DFT results

r2SCAN+rVV10 predicts that the reaction SiHCl3(g) → SiCl3* + H* (dissociative adsorption) at the two atoms of one dimer (bare Si and bare Si) on 3C-SiC(001)-2×1 with H on all other surface sites (1.52 nm² cell) has a R(Si-Si) in the transition-state geometry, new bond of 3.23 angstrom, a TS distance between the H and Si atoms that become bonded of 1.72 angstrom, a d(Si–H) at the TS (bond cleaved) of 1.62 angstrom and a lower bound on the imaginary mode frequency at the first-order saddle point of 138 cm⁻¹.
r2SCAN on HSE06 geometries gives Sr replacing Ga in wurtzite gallium mononitride in P6₃mc (charge +1, spin 1, about Cs symmetry, nucleus: N with 3 Ga at 1.96 to 1.99 Å and 1 Sr at 2.34 Å, with the most spin, mean of 2 alike) a C_Q(¹⁴N) of 3.02 MHz and a local spin population from Voronoi analysis of 0.690 electrons.